Simulation summary

Within PBE0-D3(BJ)/SMD//B3LYP-D4, the aqueous oxidation of the Si-B bond of SiH2(OH)-BH3⁻ (a cluster model of boron-doped silicon) by H2O2 with HF (one-step oxidation mechanism, with 3 additional explicit waters, etchant as a preformed complex at 1 M) (remark: this method missed its lab check) is found to have a reactant-complex free energy at 25 °C, referenced to the free reactants of 8.0 kJ/mol, a Gibbs free energy of activation from the separated reactants, Si–O and B–O forming, Si–B and O–O breaking, H transferred, T = 25 °C of 109.0 kJ/mol and a ΔG(separated reactants → product complex) at 25 °C of -461.7 kJ/mol.
an O vacancy in amorphous In-Si oxide (In:Si = 5:1) (mean over sites) was studied in DD-PBE0 (remark: a learned potential made the glass; leaves out levels buried in the valence band, so may be too shallow; some of its traps are shallow in r2SCAN, and may ionise in a larger cell), where its ε_def − E_CBM (occupied Kohn-Sham level), q = 0 equals -2.05 eV.